Computed values

Crystal & Case & Theory & Remark & Nuclear quadrupole coupling constant C_Q of ¹⁷O [MHz] & Asymmetry parameter η of the electric field gradient tensor \\
\hline
low-density non-crystalline InGaZnO$_4$ (mass density 4.75 g/cm³) & O atom (neighbours Zn at 1.89 Å (which has 3 O), Ga at 1.92 Å (4 O), Ga at 2.13 Å (5 O), In at 2.22 Å (5 O); 1.81 Å from the defect) at an O vacancy (charge +2; the missing O was bonded to 1 In, 1 Ga and 2 Zn; nearest metals Zn at 2.0 Å, Ga at 2.1 Å, Zn at 2.1 Å, In at 2.9 Å and Zn at 3.1 Å) & HSE06 on r2SCAN geometries & such values missed their lab check; a learned potential made the glass & -1.96 & 0.83 \\